1. atomic O adsorbed on a free monolayer of h-BN, 0.74 adsorbates per nm²: rev-vdW-DF2//r2SCAN+rVV10 (remark: not checked against measurements) adsorption energy (negative if bound) -1.96 eV, adsorption energy (against half a free O2 molecule) 1.12 eV